DFT results

We ran hybrid DFT (HSE06) on In10PN [P2/m] and found that its mean atomic volume is 24.1 Å³/atom.